Calculated properties

Within r²SCAN, Y₂Pd₂Ge₃ [Cmcm, orthorhombic] is found to have a ΔHf of -0.91 eV atom⁻¹.